Calculated properties

We ran hybrid DFT (HSE06) on PtLaCl [R-3m, #166] and found that its theoretical band gap is 1.41 eV. When FeGd<sub>2</sub>LiO<sub>6</sub> [R-3, #148] is calculated with hybrid DFT (HSE06), the sizes of the largest moments within atomic spheres (Gd) is 6.88 μB and the sizes of the largest moments within atomic spheres (Fe) is 2.67 μB.